Computed values

formula, case, method, remark, energy change on moving the solute from a substitutional site in bulk Cu to the segregation site [eV]
Co at the Σ9 (111)/(-1-15)[1-10] asymmetric tilt grain boundary in fcc Cu, "substituting on the most compressed Cu site, one solute atom per 1.00 nm²", r2SCAN, this method missed its lab check, 0.10